Simulation summary

α-Al₂O₃ (R-3c), interstitial nitrogen (Nᵢ), defects of charge +3 at 1×10²⁰ cm⁻³, no scattering by free electrons or holes, mean over crystal directions / r2SCAN + T-matrix and Boltzmann transport (remark: this method missed its lab check on dopants that give free carriers; the defect's scattering is probably a little low) / phonon thermal conductivity at 300 K including only the defect's force-constant perturbation and not its mass: 28.6 W/(m K)
beta-Ga₂O₃ (C2/m), substitutional strontium impurity at the gallium site (SrGa), Ga_oct site, q = -1, 1×10²⁰ defects cm⁻³, without phonon-electron scattering, cell with b < c < a / r2SCAN + T-matrix and Boltzmann transport (remark: this method missed its lab check on dopants that give free carriers; the defect's scattering is probably a little low) / κL along a at 300 K: 10.9 W/(m K) / lattice thermal conductivity along the b axis at 300 K: 17.4 W/(m K) / κ_lat normal to the ab plane at 300 K: 13.6 W/(m K)